Computed values

crystal	space group	system	theory	result
Sr2CuSi	R3m	(11-20) surface, 10.4 Å film	MS-B86bl	near-Fermi-level density of states (DOS, window half-width ≈ 0.2 eV) 0.645 states/eV per atom
BaIr	P6_3/mmc, #194	(11-20) face, 7.9 Å film	DFT (r2SCAN)	work function Φ 2.6 eV